Within SevenNet-0 (machine-learned potential), CCuLa2Ru (space group P4/mmm, #123) is found to have a c44 of 0.30 GPa and a VRH Poisson's ratio of 0.423.
Au3Zn (space group P6_3/mmc, #194) was studied in MACE-MPA-0 (machine-learned potential), where its c44 equals 5.36 GPa and its VRH Poisson's ratio equals 0.451.
Within PET-OMat-S (machine-learned potential), ordered In0.4Ga0.6As0.6Sb0.4 (space group R3m, #160) is found to have a c44 of 23.10 GPa, a VRH Poisson's ratio of 0.272, an empirical Vickers hardness estimate of 3.729 GPa, a polycrystalline longitudinal sound velocity of 3.874 km/s, a shear sound speed (polycrystalline) of 2.169 km/s and an elastic Debye temperature θD of 234.8 K.
ordered Ga0.5In0.5S (space group R-3m, #166) was studied in DFT-PBEsol, where its c44 equals 16.71 GPa, its VRH Poisson's ratio equals 0.351, its polycrystalline longitudinal sound velocity equals 4.117 km/s, its shear sound speed (polycrystalline) equals 1.974 km/s and its elastic Debye temperature θD equals 242.6 K.
Within PET-OMAD-S (machine-learned potential), ordered Ga0.75Al0.25As0.25Sb0.75 (space group P3m1, #156) is found to have a c44 of 24.45 GPa, a VRH Poisson's ratio of 0.269, an empirical Vickers hardness estimate of 4.291 GPa, a polycrystalline longitudinal sound velocity of 4.173 km/s, a shear sound speed (polycrystalline) of 2.346 km/s and an elastic Debye temperature θD of 258.5 K.
Within MACE-MPA-0 (machine-learned potential), ordered CuS0.25Se0.25Te0.5 (space group P3m1, #156) is found to have a c44 of 13.26 GPa, a VRH Poisson's ratio of 0.400, a polycrystalline longitudinal sound velocity of 3.518 km/s, a shear sound speed (polycrystalline) of 1.439 km/s and an elastic Debye temperature θD of 172.0 K.
Ag3CrSe4 (space group P-43m, #215) was studied in DFT-PBEsol, where its c44 equals 5.08 GPa, its largest atomic spin magnetic moment equals 1.491 μB, its VRH Poisson's ratio equals 0.363, its polycrystalline longitudinal sound velocity equals 2.575 km/s, its shear sound speed (polycrystalline) equals 1.194 km/s and its elastic Debye temperature θD equals 131.8 K.
Within MACE-MPA-0 (machine-learned potential), Y2LuAlO (space group P4/mmm) is found to have a c44 of 60.32 GPa, a VRH Poisson's ratio of 0.223, a polycrystalline longitudinal sound velocity of 4.889 km/s, a shear sound speed (polycrystalline) of 2.919 km/s and an elastic Debye temperature θD of 348.1 K.
L10 IrTa was studied in PET-OMAD-S (machine-learned potential), where its c44 equals 126.0 GPa, its VRH Poisson's ratio equals 0.330, its polycrystalline longitudinal sound velocity equals 4.609 km/s, its shear sound speed (polycrystalline) equals 2.325 km/s and its elastic Debye temperature θD equals 310.5 K.
Pt3WZn2 (space group P4/mmm, #123) was studied in PET-OMat-S (machine-learned potential), where its c44 equals 78.64 GPa, its VRH Poisson's ratio equals 0.328, its polycrystalline longitudinal sound velocity equals 4.196 km/s, its shear sound speed (polycrystalline) equals 2.125 km/s and its elastic Debye temperature θD equals 287.6 K.
Within MACE-MPA-0 (machine-learned potential), CGe3Sn2 (space group P3m1, #156) is found to have a c44 of 21.30 GPa, a VRH Poisson's ratio of 0.336, an empirical Vickers hardness estimate of 3.451 GPa, a polycrystalline longitudinal sound velocity of 4.023 km/s, a shear sound speed (polycrystalline) of 2.002 km/s and an elastic Debye temperature θD of 236.3 K.
BaCu2ScSi2 (space group P-3m1, #164) was studied in MACE-MPA-0 (machine-learned potential), where its c44 equals 34.22 GPa, its VRH Poisson's ratio equals 0.232, its polycrystalline longitudinal sound velocity equals 4.949 km/s, its shear sound speed (polycrystalline) equals 2.922 km/s and its elastic Debye temperature θD equals 351.7 K.
Ge5SSe2Te2 (space group R-3m) was studied in DFT-PBEsol, where its c44 equals 69.76 GPa, its VRH Poisson's ratio equals 0.197, its polycrystalline longitudinal sound velocity equals 4.609 km/s, its shear sound speed (polycrystalline) equals 2.832 km/s and its elastic Debye temperature θD equals 329.1 K.
Within PET-MAD-S 1.6 (machine-learned potential), Hf2MgNSc (space group P4/mmm, #123) is found to have a c44 of 83.41 GPa, a VRH Poisson's ratio of 0.251, a polycrystalline longitudinal sound velocity of 4.960 km/s, a shear sound speed (polycrystalline) of 2.859 km/s and an elastic Debye temperature θD of 362.4 K.
NbVW (space group I4mm, #107) was studied in SevenNet-l3i5 (machine-learned potential), where its c44 equals 31.21 GPa, its VRH Poisson's ratio equals 0.422, its polycrystalline longitudinal sound velocity equals 4.747 km/s, its shear sound speed (polycrystalline) equals 1.740 km/s and its elastic Debye temperature θD equals 234.4 K.
Within DFT (LDA), AlSb2Tl (space group I-42d, #122) is found to have a c44 of 31.50 GPa, a VRH Poisson's ratio of 0.281, a polycrystalline longitudinal sound velocity of 3.572 km/s, a shear sound speed (polycrystalline) of 1.972 km/s and an elastic Debye temperature θD of 206.6 K.